Formula	Space group	System	Theory	Remark	Result
Ru₂CuAl	P4/mmm	-	MS-PBEl	-	average DOS within approximately ±0.2 eV of the Fermi level 0.742 states/eV per atom
ScInZr₂N₄	Cmmm	-	PBEsol	-	average DOS within approximately ±0.2 eV of the Fermi level 0.236 states/eV per atom; Hill-averaged shear modulus GH 137.7 GPa; Young's modulus (Voigt–Reuss–Hill average) 344.6 GPa; Poisson's ratio from the Hill-averaged bulk and shear moduli 0.251; polycrystalline longitudinal elastic wave velocity vl 7.706 km s⁻¹; S-wave velocity of the polycrystalline material 4.441 km s⁻¹
AuCu₃	P6₃/mmc	on the lattice of PdCu3	PBEsol	-	average DOS within approximately ±0.2 eV of the Fermi level 0.317 states/eV per atom
Nb₂AgC	R-3m	-	PBEsol	-	average DOS within approximately ±0.2 eV of the Fermi level 0.490 states/eV per atom; Fermi velocity averaged over the Fermi surface 4.521 10⁵ m/s; Hill-averaged shear modulus GH 88.97 GPa; Young's modulus (Voigt–Reuss–Hill average) 228.3 GPa; elastic stiffness c11 330.6 GPa; elastic stiffness c12 99.00 GPa
HfTi3N4	Pm-3m	-	SOGGA	-	average DOS within approximately ±0.2 eV of the Fermi level 0.414 states/eV per atom
TaNi₂Cu	Pmmm	on the lattice of TaPt2Cu	r2SCAN	-	average DOS within approximately ±0.2 eV of the Fermi level 0.800 states/eV per atom; Fermi velocity averaged over the Fermi surface 3.442 10⁵ m/s
TaNbCu₃Ru₃	P4mm	-	HSE06	-	average DOS within approximately ±0.2 eV of the Fermi level 0.412 states/eV per atom
CaMn₂P₂	P-3m1	-	LDA	-	average DOS within approximately ±0.2 eV of the Fermi level 0.622 states/eV per atom; spin polarization ratio near the Fermi energy 15.54 %; maximum local spin moment 1.895 Bohr magnetons
BaPt₄Cd	F-43m	+2% biaxial strain in the (001) plane	PBEsol	-	average DOS within approximately ±0.2 eV of the Fermi level 0.755 states/eV per atom; strain energy Es 8.216 meV/atom; mean biaxial stress (tension positive) 3.267 GPa
MgLa₂	Cmcm	+1% biaxial strain in the (001) plane	r2SCAN	-	average DOS within approximately ±0.2 eV of the Fermi level 1.114 states/eV per atom; strain energy Es 1.105 meV/atom; mean biaxial stress (tension positive) 0.565 GPa
Hf2Ge	I4/mcm	+4.5% uniaxial strain along [100]	r2SCAN+SOC	doubtful	average DOS within approximately ±0.2 eV of the Fermi level 0.309 states/eV per atom
Au₃AgZn₄	R-3m	-	r2SCAN+SOC	-	average DOS within approximately ±0.2 eV of the Fermi level 0.233 states/eV per atom